Computed values

TbAl2Si2 (P-3m1), (10-13) surface / r2SCAN+rVV10 / γ_surf: 1.06 J/m²
CdAs2 (I4122), (110) face / r2SCAN meta-GGA / γ_surf: 0.60 J/m²
schafarzikite-type CoSb2O4 / Meep, on r2SCAN with the gap of HSE06 / wire-grid PER at 248 nm: 7.6 dB / wire-grid transmittance T at λ = 248 nm: 76 %
Li2NiTi4O4(PO4)4 (P-1) / r2SCAN+U / V/N: 11.0 Å^3/atom